First-principles data

* Cs₂In₂As₂O [C2/m]: PBEsol average electron effective mass 0.16 mₑ
* Cs₂LiPO₄ [Cmc2₁], Na_Li, 1 of 4 replaced: r²SCAN+D3(BJ)-ATM calculated maximum gap around the Fermi energy 5.018 eV, calculated E_LUMO − E_HOMO 5.018 eV
* NbMn₄In [F4̄3m]: HISS average DOS within approximately ±0.4 eV of the Fermi level 0.100 states/eV per atom, spin polarisation of the electronic states near the Fermi level 49.26 %, maximum atom-resolved spin moment 4.162 Bohr magnetons
* Ni₂SnSb [P6̄m2], neutral V_Sb, supercell of 32 atoms: optB86b-vdW average DOS within approximately ±0.4 eV of the Fermi level 0.533 states/eV per atom